DFT results

ZnHg3Se2Te2 (R3m), neutral Hg_Se (next to 1 Hg and 3 Zn), 32-site supercell, all Δμ = 0 relative to the elemental phases; DFT-HSE06 (remark: doubtful: it includes the strain energy of another functional's geometry); ΔEf 2.69 eV
Al4Ga3P2As5 (I-4m2), neutral P_Ga (next to 2 As and 2 P), 28-site supercell, all Δμ = 0 relative to the elemental phases; DFT-PBEsol; ΔEf 2.31 eV
Pd2AgCu5 (I4/mmm), neutral Pd vacancy, 32-atom cell, from the pure elements; DFT-r2SCAN; ΔEf 1.71 eV
PtCaN (P4_2/mmc), neutral V_Ca, 24-site supercell, all Δμ = 0 relative to the elemental phases; rSCAN (remark: doubtful: it includes the strain energy of another functional's geometry); ΔEf 3.85 eV
Sn3InCuAu (P3m1), neutral V_In (next to 1 Au, 1 Cu and 6 Sn), 36-site supercell, all Δμ = 0 relative to the elemental phases; SevenNet-l3i5 (machine-learned potential); ΔEf 0.37 eV
AlGa6N7 (Cm), neutral V_N (site 2 of 7), 28-site supercell, all Δμ = 0 relative to the elemental phases; DFT-r2SCAN; ΔEf 4.19 eV
CoCr2 (I4/mmm), neutral V_Co, supercell of 27 atoms, under cobalt-rich conditions; MS-PBEl (remark: doubtful: it includes the strain energy of another functional's geometry); ΔEf 2.64 eV
AuNbTi (P4/nmm), neutral Au_Ti, 24-site supercell, all Δμ = 0 relative to the elemental phases; PET-OMat-S (machine-learned potential); ΔEf 0.82 eV
HgCd4MgS6 (Cm), neutral V_S (site 6 of 6), 36-site supercell, all Δμ = 0 relative to the elemental phases; DFT-PBEsol; ΔEf 2.72 eV
Zn4Ag4Au5 (P-1), neutral Au_i, 26-site supercell, all Δμ = 0 relative to the elemental phases; SOGGA11 (remark: doubtful: it includes the strain energy of another functional's geometry); ΔEf 1.78 eV
Al3N2As (P3m1), neutral V_Al (site 6 of 6), 36-site supercell, all Δμ = 0 relative to the elemental phases; DFT-PBEsol; ΔEf 1.57 eV
LaK2O6I (Fm-3m), neutral V_I, 40-site supercell, all Δμ = 0 relative to the elemental phases; DFT-PBEsol; ΔEf 12.40 eV
Sn3GaMg4 (P4/mmm), neutral Ga_Sn (site 1 of 2), 32-site supercell, all Δμ = 0 relative to the elemental phases; DFT-r2SCAN; ΔEf -0.08 eV
SrLaTeSe (R3m), neutral Te vacancy, 28-atom cell, from the pure elements; r2SCAN+D3(BJ)-ATM; ΔEf 4.57 eV
ZnAgMn (P4/nmm), neutral V_Zn, 24-site supercell, all Δμ = 0 relative to the elemental phases; DFT-HSE06 (remark: doubtful: it includes the strain energy of another functional's geometry); ΔEf -12.30 eV
AlIn2AsSb2 (I-4m2), neutral In_i, 30-site supercell, all Δμ = 0 relative to the elemental phases; DFT-HSE06 (remark: doubtful: it includes the strain energy of another functional's geometry); ΔEf 2.46 eV
In6Se3S2 (C2/m), neutral V_Se (6-fold site), 33-site supercell, all Δμ = 0 relative to the elemental phases; optB88-vdW (remark: doubtful: it includes the strain energy of another functional's geometry); ΔEf 1.89 eV
Sn3Pb4S5Se2 (Cm), neutral Pb_Sn (site 1 of 3), 42-site supercell, all Δμ = 0 relative to the elemental phases; DFT-r2SCAN; ΔEf -0.55 eV
Ti2Zr2GeSi (P4mm), neutral Ar_i, 24-site supercell, all Δμ = 0 relative to the elemental phases; DFT-PBEsol; ΔEf 6.89 eV
TiNb2WAl12 (Cmm2), neutral H interstitial, 48-atom cell, from the pure elements; LAK (remark: doubtful: it includes the strain energy of another functional's geometry); ΔEf 0.70 eV
ZnNaP (P6_3/mmc), neutral Zn_Na, 24-site supercell, all Δμ = 0 relative to the elemental phases; DFT-HSE06 (remark: doubtful: it includes the strain energy of another functional's geometry); ΔEf 2.34 eV
Al9Y2Sr (R-3m), neutral V_Al (site 1 of 3), 48-site supercell, all Δμ = 0 relative to the elemental phases; DFT-HSE06 (remark: doubtful: it includes the strain energy of another functional's geometry); ΔEf 1.45 eV
ZnCdMgSe3 (Cm), neutral V_Zn, 36-site supercell, all Δμ = 0 relative to the elemental phases; r2SCAN-L (remark: doubtful: it includes the strain energy of another functional's geometry); ΔEf 3.72 eV
In4PAs2Sb (P-42m), neutral As_P, 32-site supercell, all Δμ = 0 relative to the elemental phases; r2SCAN+SOC (remark: doubtful: it includes the strain energy of another functional's geometry); ΔEf -0.12 eV
Ni3Fe5B4 (Amm2), neutral Fe_Ni (next to 4 B, 5 Fe and 6 Ni), 36-site supercell, all Δμ = 0 relative to the elemental phases; DFT-r2SCAN; ΔEf -0.03 eV
Ba4Au5Ge3 (Cm), neutral Ge vacancy (next to 3 Au and 1 Ge), 36-atom cell, from the pure elements; DFT-HSE06 (remark: doubtful: it includes the strain energy of another functional's geometry); ΔEf 1.26 eV
ordered Ge1.25Si1.75C (P1), neutral V_Ge (site 4 of 5), 32-site supercell, all Δμ = 0 relative to the elemental phases; DFT-PBEsol (remark: doubtful: a label or description may not fit the structure that was computed); ΔEf -0.29 eV
tungsten diarsenide (WAs2) (C2/m), neutral K_i, supercell of 36 atoms, under arsenic-rich conditions; DFT-PBEsol; ΔEf 7.61 eV
Mo4Ta3Ti (P4/mmm), neutral V_Ta (site 2 of 3), 32-site supercell, all Δμ = 0 relative to the elemental phases; r2SCAN+SOC (remark: doubtful: it includes the strain energy of another functional's geometry); ΔEf 4.45 eV
Ti8Al3 (C2/m), neutral Al vacancy (next to 12 Ti), 33-atom cell, Al-rich; DFT-PBEsol; ΔEf 3.44 eV
AlZn4Au3Ca2 (P-4m2), neutral Al_Au (5-fold site), 30-site supercell, all Δμ = 0 relative to the elemental phases; optB88-vdW (remark: doubtful: it includes the strain energy of another functional's geometry); ΔEf 0.89 eV
GaSc2YN (P4/mmm), neutral O_i, 30-site supercell, all Δμ = 0 relative to the elemental phases; DFT (LDA) (remark: doubtful: it includes the strain energy of another functional's geometry); ΔEf -4.98 eV